With r²SCAN, we obtain for an O vacancy near the interface of SiO2 on both polar faces of 4H-SiC (2.6 Å into the amorphous SiO2 from interface 2, the C face, (000-1), of 4H-SiC against SiO2, total charge 0, reaction: Si-Si + H2O → Si-OH + H-Si) (remark: one path at one site in one model; not checked against measurements) an energy of the final state relative to the neutral site alone and H2O in the gas of -2.10 eV. Calculations on an oxygen vacancy close to the Ge(001)–GeO2 interface in structural model 2 (1.5 Å into the Ge from interface 1, total charge 0, reaction: Ge-Ge + H2O → Ge-OH + H-Ge) with HISS (remark: one path at one site in one model; the products have a lower arrangement; not checked against measurements) yield an energy of the final state relative to the neutral site alone and H2O in the gas of 1.19 eV.